{"compound": "AgPd2Sr2", "space_group": "P4/mbm", "system": "point defect Pt_Pd, 1 of 12 replaced", "method": "hybrid DFT (HSE06)", "near-Fermi-level density of states (DOS, window half-width ≈ 0.4 eV) [states/eV per atom]": 0.379}
{"compound": "(010) In2N3Sc surface", "space_group": "Immm", "system": "4.6 Å thick film", "method": "DFT (r2SCAN)", "conduction band minimum below the vacuum level [eV]": 3.34}
{"compound": "BCCoGd", "space_group": "Cc", "method": "DFT (r2SCAN)", "remark": "doubtful", "magnetic moment per atom [μ_B/atom]": 1.58}
{"compound": "Ca3HfPd4", "space_group": "P4/mmm", "system": "point defect Zr_Hf, 1 of 4 replaced", "method": "r2SCAN+SOC", "remark": "doubtful", "near-Fermi-level density of states (DOS, window half-width ≈ 0.4 eV) [states/eV per atom]": 0.484}
{"compound": "Co6Si4Zr", "space_group": "P-6m2", "system": "point defect Si_Co× (12-fold site), 33-site supercell, all Δμ = 0 relative to the elemental phases", "method": "PET-OMat-S (machine-learned potential)", "defect formation enthalpy ΔH_f [eV]": 1.00}
{"compound": "BaAlSnH", "space_group": "P3m1", "method": "r2SCAN+rVV10", "calculated bandgap energy [eV]": 0.90}
{"compound": "CoFe4Ge2Ir", "space_group": "P-4m2", "system": "point defect As_Ge, 1 of 8 replaced", "method": "r2SCAN+rVV10", "near-Fermi-level density of states (DOS, window half-width ≈ 0.4 eV) [states/eV per atom]": 0.536, "spin polarisation of the electronic states near the Fermi level [%]": -23.05, "largest on-site spin moment [μB]": 2.959}
{"compound": "2H-Se2W", "system": "point defect Lu_W, 1 of 8 replaced", "method": "r2SCAN+rVV10", "substitution energy [eV]": -0.19}